{"compound": "Zr3TlN", "space_group": "Pm-3m", "system": "(110) surface", "method": "r²SCAN", "surface formation energy [J/m2]": 1.63}